First-principles data

## In4Te3S [Fmm2]
r2SCAN-L results
remark: doubtful: the cell and its end members may not have kept one structure
mixing energy relative to InTe and InS in the I4/mcm structure: 18.19 meV atom⁻¹

## In4TeS3 [Fmm2]
HSE results
remark: doubtful: the cell and its end members may not have kept one structure
mixing energy relative to InTe and InS in the I4/mcm structure: 22.64 meV atom⁻¹